{"compound": "V4ZnInN2", "space_group": "No. 187", "method": "HSE06", "volume [Å³/atom]": 12}